First-principles data

* hexagonal BaCaPH (space group P6<sub>3</sub>mc): optB88-vdW G<sub>Hill</sub> 16.34 GPa, VRH Young's modulus 42.34 GPa, elastic constant C<sub>11</sub> 65.09 GPa, elastic constant C<sub>12</sub> 29.82 GPa, elastic constant C<sub>13</sub> 28.32 GPa
* monoclinic Cd<sub>2</sub>HgZnTe<sub>4</sub> (space group Pm): MACE-MPA-0 (machine-learned potential) G<sub>Hill</sub> 13.96 GPa, VRH Young's modulus 37.16 GPa, ν<sub>VRH</sub> 0.331, polycrystalline longitudinal sound velocity 3.046 km/s, polycrystalline transverse sound velocity 1.532 km/s, θ<sub>D</sub>^el 156.5 K